DFT results

RuCo2NiSi8 (Cm, monoclinic) | DFT-PBEsol | volume: 13.2 Å³ per atom